optB88-vdW//rev-vdW-DF2 predicts that NH2 adsorbed on Rh(211) (in-plane cell area 1.07 nm²) has a mean formation energy per adsorbate (0.9 per nm², against NH3(g) and H2(g)) of -1.00 eV, a mean formation energy per adsorbate (3.7 per nm², against NH3(g) and H2(g)) of -0.82 eV, a mean formation energy per adsorbate (5.6 per nm², against NH3(g) and H2(g)) of -0.67 eV, a mean formation energy per adsorbate (7.5 per nm², against NH3(g) and H2(g)) of -0.54 eV, a mean formation energy per adsorbate (9.4 per nm², against NH3(g) and H2(g)) of -0.40 eV and a mean formation energy per adsorbate (11.2 per nm², against NH3(g) and H2(g)) of -0.23 eV. r²SCAN+rVV10//rev-vdW-DF2 gives CH3CH(CH2)CH3 on RhAl(110) with mixed Al/Rh termination (in-plane cell area 1.01 nm²) (remark: not checked against measurements; the surface itself rearranges; at best metastable in rev-vdW-DF2; a forced packing, past saturation) a mean formation energy per adsorbate (7.9 per nm², against CH4(g) and H2(g)) of 5.11 eV. r²SCAN+rVV10//rev-vdW-DF2 gives CHC adsorbed on Ru(0001) (in-plane cell area 1.02 nm²) a mean formation energy per adsorbate (1.0 per nm², against CH4(g) and H2(g)) of 1.99 eV, a mean formation energy per adsorbate (2.9 per nm², against CH4(g) and H2(g)) of 2.07 eV, a mean formation energy per adsorbate (3.9 per nm², against CH4(g) and H2(g)) of 2.14 eV, a mean formation energy per adsorbate (4.9 per nm², against CH4(g) and H2(g)) of 2.32 eV, a mean formation energy per adsorbate (5.9 per nm², against CH4(g) and H2(g)) of 2.43 eV and a mean formation energy per adsorbate (6.9 per nm², against CH4(g) and H2(g)) of 2.60 eV. RPBE//rev-vdW-DF2 gives (CH3)3CN adsorbed on Mo(111) (in-plane cell area 1.2 nm²) (remark: not checked against measurements; the surface itself rearranges; a forced packing, past saturation) a mean formation energy per adsorbate (5.8 per nm², against CH4(g), NH3(g) and H2(g)) of 5.99 eV. optB88-vdW//rev-vdW-DF2 predicts that an adlayer of atomic N on Si-terminated tetragonal WSi2(112) (1.24 nm² cell) (remark: not checked against measurements; the surface itself rearranges; may be far too high, as forms that rebuild the surface were set aside) has a mean formation energy per adsorbate (12.1 per nm², against N2(g)) of -0.77 eV and a mean formation energy per adsorbate (12.9 per nm², against N2(g)) of -0.72 eV. RPBE//rev-vdW-DF2 gives N(CH3)2 adlayer on the Si-terminated MoSi2(112) surface (tetragonal phase) (in-plane cell area 1.24 nm²) (remark: not checked against measurements; the surface itself rearranges) a mean formation energy per adsorbate (5.6 per nm², against CH4(g), NH3(g) and H2(g)) of 2.49 eV and a mean formation energy per adsorbate (6.5 per nm², against CH4(g), NH3(g) and H2(g)) of 2.89 eV. RPBE//rev-vdW-DF2 gives Ni/Si-terminated NiSi(111) with an adlayer of Cl atoms (in-plane cell area 1.16 nm²) (remark: not checked against measurements; the surface itself rearranges) a mean formation energy per adsorbate (11.2 per nm², against Cl2(g)) of -1.07 eV. r²SCAN+rVV10//rev-vdW-DF2 gives PtSi(011) (Si termination, axes b < a < c) with an OH adlayer (in-plane cell area 1.58 nm²) (remark: not checked against measurements; the surface itself rearranges; may be far too high, as forms that rebuild the surface were set aside) a mean formation energy per adsorbate (6.3 per nm², against H2O(g) and H2(g)) of -1.51 eV and a mean formation energy per adsorbate (11.4 per nm², against H2O(g) and H2(g)) of -1.06 eV.